{"formula": "interstitial H in amorphous InGaZnO4", "case": "168-atom sample no. 5, Fermi level at the conduction band minimum, against ½H2", "xc": "DD-PBE0", "remark": "a learned potential made the glass; the activation energy is too high, to judge by measurements", "E_f + Em (lowest formation energy, long-range migration barrier), q = +1 [eV]": 0.75}